* HfB2 in P6/mmm, Mo migration by the vacancy mechanism, on Hf's site, paired with a vacancy of Hf: optB86b-vdW on r²SCAN geometries μ(Mo) at the transition state 0.13 μ_B